According to HSE06+D3(BJ), Hf2ZrSe4Te2 (P3m1, No. 156) has a density of states N(E) averaged over approximately EF ± 0.2 eV of 0.112 states/eV per atom.
At the rVV10 level, Sn2HfSe6 (C2/m, No. 12) shows a density of states N(E) averaged over approximately EF ± 0.2 eV of 0.192 states/eV per atom, a G_Hill of 16.46 GPa, an E_VRH of 42.59 GPa and a Poisson's ratio (Voigt–Reuss–Hill average) of 0.294.
According to SCAN, NiCuAl2 (P4/mmm) has a density of states N(E) averaged over approximately EF ± 0.2 eV of 0.233 states/eV per atom and a mean carrier speed at the Fermi energy of 9.312 10⁵ m/s.
According to HSE06, ordered Sr0.5Ca0.5Ag (P4/mmm, No. 123) has a density of states N(E) averaged over approximately EF ± 0.2 eV of 0.685 states/eV per atom.
At the AM05 level, PtRhW (Imm2, No. 44) shows a density of states N(E) averaged over approximately EF ± 0.2 eV of 0.585 states/eV per atom, a mean carrier speed at the Fermi energy of 5.711 10⁵ m/s, an orientationally averaged unscreened plasma frequency of 6.311 eV and an orientation-averaged ρλ product of 8.198 10⁻¹⁶ Ω m².
At the r2SCAN+SOC level, Y2AsBi (P4/nmm, No. 129) shows a density of states N(E) averaged over approximately EF ± 0.2 eV of 0.198 states/eV per atom.
According to r2SCAN, HfScCu (P4/nmm) has a density of states N(E) averaged over approximately EF ± 0.2 eV of 1.182 states/eV per atom, an orientationally averaged unscreened plasma frequency of 3.673 eV, an ωp (basal plane) of 3.995 eV, an orientation-averaged ρλ product of 12.08 10⁻¹⁶ Ω m², a resistivity–mean free path product in the basal plane of 10.36 10⁻¹⁶ Ω m² and a ρλ figure of merit for c-axis transport of 18.09 10⁻¹⁶ Ω m².
At the SCAN+rVV10 level, ZrAl3 (P4/mmm, No. 123) (lattice parameters set to Mg3Zr values) shows a density of states N(E) averaged over approximately EF ± 0.2 eV of 0.741 states/eV per atom and a mean carrier speed at the Fermi energy of 4.440 10⁵ m/s.